{"compound": "ordered Rb0.5K0.5TlAu2Te2", "space_group": "C2/m", "method": "DFT-LDA", "remark": "doubtful: it includes the strain energy of another functional's geometry", "ΔH_mix relative to KTlAu2Te2 (P-3m1) and RbTlAu2Te2 (P-3m1) [meV/atom]": 1.421}